r²SCAN predicts that a Ga atom (bonded to 4 O; 3.16 Å from the defect) at interstitial H (charge -1; as a hydroxyl; nearest metals Ga at 2.5 Å, Ga at 2.6 Å, In at 2.8 Å, In at 3.0 Å and In at 3.1 Å) in a-In-Ga-O (cation ratio In:Ga = 1:2) (remark: not checked against measurements; a learned potential made the glass; metals trap two of the electrons, and in HSE06 such forms are almost never as stable as charge +1; includes a lasting rearrangement of the glass; without the cell's charged background, about 0.2 eV higher per unit of positive charge; with the core hole its sign may differ) has an initial-state Ga 1s binding-energy shift (relative to its element's mean in the defect-free film) of -0.15 eV and an initial-state Ga 1s binding-energy shift (relative to the same atom without the defect) of 0.03 eV.